{"compound": "Au₂LaSi₂", "space_group": "I4/mmm", "system": "neutral antisite silicon on the gold sublattice, 25-atom cell", "method": "PBE", "average displacement of first-nearest-neighbor atoms away from the defect site [Å]": -0.007, "max. displacement of host atoms [Å]": 0.043}
{"compound": "(100) Si₃GeSn₂ surface", "space_group": "Imm2", "system": "6.2 Å film, hydrogen-capped", "method": "PBEsol", "calculated E_gap [eV]": 0.98}
{"compound": "AlIn3Ga2N6", "space_group": "P1", "method": "PBE0@PBE", "calculated E_gap [eV]": 2.41}
{"compound": "β-GaS", "space_group": "P63/mmc", "system": "sheet, 4 layers", "method": "rev-vdW-DF2", "calculated E_g^dir [eV]": 1.703, "experiment": "bulk GaS (P63/mmc): smallest direct gap = 2.8 eV (298 K, approximate one-photon absorption edge)"}